First-principles data

monolayer PbGeTe$_2$ in the SnS structure, Ge and Te on top, Pb and Te at the bottom, in a form with no polar shift, on the polar form's lattice by DFT-r2SCAN (remark: not checked against measurements) -> total energy minus that of the polar form 191.68 meV per 4-atom cell
5-atom Zn cluster on the bare, p(2×2)-reconstructed Ge(100) surface with buckled dimers, unreacted with the surface by DFT-PBEsol (remark: the same calculation in r2SCAN+rVV10 missed its lab check) -> heaped or upright form energy, taken relative to the flat-lying form 1.22 eV